Computed values

* Al(CH₃)₃_ad → Al(CH₃)₂_ad + CH₃_ad on F-precovered RuAl(100) (Al-term., 13.0 F_ad/nm²), periodic surface cell of 1.07 square nanometres: optB88-vdW//rev-vdW-DF2 (remark: the same calculation in rev-vdW-DF2 missed its lab check on clean surfaces' barriers; the surface itself rearranges; the layer rearranges into a higher form than its reference, and a lower one may exist; an earlier saddle may be higher; it binds differently on the clean surface) transition-state energy relative to that on the clean surface, both referenced to the gas phase -0.52 eV
* rock-salt SrO with 4 Ba for Sr in 16 formula units, one quasi-random cell, stress-free, space group P1: HSE06 on r2SCAN+rVV10 geometries (remark: not checked against measurements) calculated energy band gap 3.97 eV
* transition state for N diffusion into W(110), most weakly bound N adatom at a coverage of 10.5 atoms/nm² (6 per cell), the rest remaining adsorbed, between its most stable surface site and its most stable subsurface site within 2.15 Å of the surface: rev-vdW-DF2 (remark: the saddle leads to a state with another adatom moved) frozen-host vibration frequency of the nitrogen atom for the softer of its two modes transverse to the path 559 cm^-1, N vib. freq. (fixed host, higher of 2 modes ⊥ to path) 839 cm^-1
* amorphous In-Zn-O with In:Zn = 1:2, O atom (neighbours Zn at 1.94 Å (which has 4 O), Zn at 1.97 Å (4 O), Zn at 2.07 Å (4 O), In at 2.14 Å (6 O)), defect-free quenched configuration #2, spectral broadening 1 eV, measured ZnO peak used as the energy calibration standard: r2SCAN with a full core hole (remark: such values missed their lab check; a learned potential made the glass) O K-edge absorption threshold (taken at a cross-section of 0.25 Mb) 532.30 eV, O K-edge XAS centroid (528–548 eV) 538.43 eV, O K-edge XANES peak energy (peak 1 of 4) 534.1 eV, O K-edge XAS peak position (peak 2 of 4) 535.4 eV, O K-edge XANES peak position (peak 3 of 4) 537.5 eV, O K-edge XAS peak position (4th of 4 peaks) 546.3 eV
* Zr-doped wurtzite Al₀.₇₅Sc₀.₂₅N with Zr on 6.25% of cation sites and charge-compensating vacancies on 2.08% of cation sites, (0001)-oriented film at 0% epitaxial strain, biaxial, one Al₃₂Sc₁₂Zr₃N₄₈ special quasirandom structure, uniform switching through the hexagonal layered (h-BN-type) phase: r2SCAN+rVV10 (remark: not checked against measurements) activation barrier for ferroelectric switching 202.5 meV per formula unit, ΔE between final and initial polarization states, E_final − E_initial, with dopants kept on their original sites 9.7 meV per formula unit, half the switched polarization along c 101.6 μC cm⁻²
* reaction CoCp(CO)2* → Co(CO)2* + (Cp)* on Co(0001): RPBE//rev-vdW-DF2 (remark: this method puts whole depositions too far uphill) ΔE_rxn (species adsorbed separately) 0.21 eV
* amorphous Ga-Zn-O with Ga:Zn = 1:1, O atom (bonded to 3 Ga; 3.28 Å from the defect) at an O vacancy (charge +2; the missing O was bonded to 2 Ga and 1 Zn; nearest metals Zn at 1.5 Å, Ga at 2.1 Å, Ga at 2.9 Å, Zn at 3.1 Å and Ga at 3.3 Å): LAK on r2SCAN geometries (remark: such values missed their lab check; a learned potential made the glass; includes a lasting rearrangement of the glass) ¹⁷O C_Q 5.31 MHz
* metathesis reaction RhH₂F₄ + BH₃ → RhH₃F₃ + BH₂F in the gas phase: r2SCAN-D4//ωB97X-D3(BJ) (remark: not checked against measurements; a species has a lower, rearranged form; a species is a high-lying quartet, not what would really form) enthalpy of reaction at 298 K -266.8 kJ mol⁻¹
* amorphous Ga-Zn-O with Ga:Zn = 5:1, Ga atom (bonded to 4 O; to 5 O without the defect; 2.19 Å from the defect) at an O vacancy holding two H (charge +2; as one H on metal and a hydroxyl; the missing O was bonded to 3 Ga; nearest metals Ga at 1.8 Å, Ga at 2.0 Å, Ga at 2.2 Å, Ga at 3.1 Å and Zn at 3.6 Å): HSE06 on r2SCAN geometries (remark: such values missed their lab check; a learned potential made the glass) ⁷¹Ga quadrupole coupling constant (C_Q) -22.3 MHz
* Ca/Zr co-doped SrTiO₃ perovskite (6 Ca replacing Sr and 6 Zr replacing Ti per 8 f.u.), space group P1, single quasi-random configuration, relaxed stress-free cell, referred to pseudocubic axes a ≤ b ≤ c: PBEsol on r2SCAN+rVV10 geometries (remark: not checked against measurements) ⟨Z*_aa⟩ of Sr 2.40 e, mean Sr BEC along b 2.47 e, mean Sr Born charge Z* parallel to the c axis 2.51 e, ⟨Z*_aa⟩ of Ca 2.41 e, mean Ca BEC along b 2.44 e, mean Ca Born charge Z* parallel to the c axis 2.48 e
* rutile germanium oxide [P4₂/mnm], Sb(Ge)–V(Ge) complex, ground-state structure at each charge state q: DD-r2SCAN (remark: not checked against measurements) (2−/3−) charge transition level above the VBM 2.51 eV, pressure coefficient of ε(-2/-3) − E_V 8 meV/GPa, pressure coefficient of the (-2/-3) transition level relative to the conduction band, as depth below the CBM 44 meV/GPa
* amorphous Ga-Zn oxide (Ga:Zn = 1:5), O atom (bonded to 4 Zn; 2.10 Å from the defect) at interstitial H (charge -1; as a hydroxyl; nearest metals Zn at 2.4 Å, Zn at 2.5 Å, Zn at 2.6 Å, Zn at 2.6 Å and Zn at 2.8 Å): LAK on r2SCAN geometries (remark: such values missed their lab check; a learned potential made the glass; it may ionize in a larger cell; metals trap two of the electrons, and in HSE06 such forms are almost never as stable as charge +1; includes a lasting rearrangement of the glass) ¹⁷O C_Q -1.23 MHz
* Cl migration toward the Si/Ti-terminated (0001) face of Ti₅Si₃ from just beneath it, Cl areal density 2.1 nm⁻², from the energetically preferred site 2.15–4.3 Å below the surface to that in the top 2.15 Å: BEEF-vdW + harmonic transition-state theory on rescaled rev-vdW-DF2 geometries and vibrations (remark: not checked against measurements) log₁₀(k/s⁻¹) at 200 °C -21.3, log₁₀(k/s⁻¹) at 300 °C -15.4, log₁₀(k/s⁻¹) at 400 °C -11.2
* lone vanadium atom on a free-standing one-layer 1T-TiS₂ membrane with two S vacancies, one in each face and as near each other as possible, transition state for permeation through the layer: r2SCAN+rVV10 deformation energy, E_def, of the 2D sheet 2.56 eV
* a single W adatom on two layers of pseudomorphic Re on Ru(0001): RPBE (remark: not checked against measurements; the added element's arrangement is assumed) hopping barrier along the easiest diffusion direction 0.406 eV
* metathesis reaction ZrF₄ + SiH₂Cl₂ → ZrHF₃ + SiHCl₂F in the gas phase: transition-state theory with Eckart tunneling on ωB97M-V//ωB97X-D3(BJ) (remark: not checked against measurements) log10 per-collision reaction probability (HPL, 100 °C) -14.9, log10 per-collision reaction probability (HPL, 200 °C) -12.9, log10 per-collision reaction probability (HPL, 300 °C) -11.6, log10 per-collision reaction probability (HPL, 400 °C) -10.6